| Crystal | Case | Method | Remark | Result |
|---|---|---|---|---|
| amorphous Si3N4, surface groups: 4.3 NH2/nm² + 4.3 NH/nm² | RuO4 adsorbed on a full inhibitor layer of hexafluoroacetylacetone (enol) (bound by Hhfac + NH2* → C5HO2F6* + NH3; 1.7 per nm²), less one molecule per cell,, in-plane cell area 1.16 nm² | r²SCAN+rVV10 | one patch of a glass that a learned potential made; the slab has a lower form | shortest distance from the molecule's O to the surface's Si 2.78 angstrom; precursor Ru height above the top non-hydrogen atom of the undisturbed layer -1.9 angstrom; q_Bader of the adsorbed molecule -0.29 e |
| NiSi(010) (bare, space group Pnma, shortest axis b) | tricarbonyl(trimethylenemethane)ruthenium adsorbed, in-plane cell area 1.13 nm² | r²SCAN+rVV10 | a lower, reacted state exists; the adsorbed molecule has a nearly broken bond; the slab has a lower form | shortest distance from the molecule's O to the surface's Si 1.73 angstrom; shortest distance from the molecule's C to the surface's Ni 1.90 angstrom; shortest distance from the molecule's C to the surface's Si 1.99 angstrom; Δd_max(Ru–C)/d_0 upon adsorption 24 %; q_Bader of the adsorbed molecule -1.85 e |
| clean C54-TiSi2(001) surface | acetic acid adsorbed, in-plane cell area 1.57 nm² | r²SCAN+rVV10 | includes a rearrangement of the surface; the slab has a lower form | shortest distance from the molecule's O to the surface's Si 1.83 angstrom; shortest distance from the molecule's C to the surface's Si 1.98 angstrom; shortest distance from the molecule's O to the surface's Ti 2.15 angstrom; Δd_max(C–O)/d_0 upon adsorption 18 %; q_Bader of the adsorbed molecule -1.53 e |
| amorphous SiO2 surface with an OH density of 4.1 nm⁻² | Mo(CO)6 adsorbed on a full inhibitor layer of bis(dimethylamino)dimethylsilane (bound by SiMe2(NMe2)2 + H* → SiC4H12N* + C2H7N; 2.1 per nm²), less one molecule per cell,, in-plane cell area 1.45 nm² | r²SCAN+rVV10 | one patch of a glass that a learned potential made; the reference layer relaxed to a lower form; the slab has a lower form | shortest distance from the molecule's O to the surface's Si 3.22 angstrom; precursor Mo height above the top non-hydrogen atom of the undisturbed layer -0.1 angstrom; q_Bader of the adsorbed molecule -0.02 e |